According to SOGGA11, YbPtBi (F-43m) has a density of states within about 0.4 eV of the Fermi level of 0.553 states/eV per atom. According to MS0, substitutional hafnium on the titanium site in tetragonal TiCoNi2Al4 (P4/mmm) (1 of 4 replaced) has a density of states within about 0.4 eV of the Fermi level of 0.515 states/eV per atom. According to HSE03, neutral tungsten on the tellurium site (site 1 of 3) in trigonal NbW3S5Te3 (P3m1) (calculated in a cell of 36 atoms) has a density of states within about 0.4 eV of the Fermi level of 0.341 states/eV per atom. According to HSE, substitutional yttrium on the palladium site in trigonal Pd2In3 (P-3m1) (1 of 18 replaced) has a density of states within about 0.4 eV of the Fermi level of 0.255 states/eV per atom. At the r²SCAN level, substitutional silicon on the bismuth site in trigonal Hf3Zr3ZnBi2 (P31m) (1 of 12 replaced) shows a density of states within about 0.4 eV of the Fermi level of 0.574 states/eV per atom. According to HSE, neutral gallium on the aluminum site in tetragonal LaPdGa2Al4 (P4/mmm) (calculated in a cell of 32 atoms) has a density of states within about 0.4 eV of the Fermi level of 0.180 states/eV per atom. At the GGA-PBEsol level, Mg8RuRh3Ir2Au2 (Pm) shows a density of states within about 0.4 eV of the Fermi level of 0.589 states/eV per atom and an energy of mixing from Mg4Rh2IrAu and Mg4Ru2IrAu in the R-3m structure of 0.863 meV/atom. At the r²SCAN level, cubic Rh7Sn (Fm-3m) shows a density of states within about 0.4 eV of the Fermi level of 1.046 states/eV per atom. According to GGA-PBEsol, a neutral Al vacancy in Ti2Pd2Au2InAl (P-4m2) (32-atom cell) (remark: doubtful: the average over energy may be far from the value at the Fermi level itself, and can even change the other way) has a density of states within about 0.4 eV of the Fermi level of 0.642 states/eV per atom. At the vdW-DF level, monoclinic WInO4 (P2_1/c) shows a density of states within about 0.4 eV of the Fermi level of 0.392 states/eV per atom. At the HSE level, Cr3C2 (Cmcm) shows a density of states within about 0.4 eV of the Fermi level of 0.455 states/eV per atom. According to GGA-PBEsol, substitutional titanium on the magnesium site in AlB2-type magnesium diboride (1 of 8 replaced) has a density of states within about 0.4 eV of the Fermi level of 0.257 states/eV per atom.